First-principles data

compound, system, functional, remark, Fermi-referenced S 2p3/2 XPS binding energy calibrated to a single measured peak [eV]
clean Ru(0001), "S atom (bonded to 3 O and C) of intact adsorbed MeSO3H, surface coverage 0.99 nm⁻²", r2SCAN ΔSCF on r2SCAN+rVV10 geometries, "its lab check passed, but had no case like this; at best metastable, as a reacted form is lower", 169.27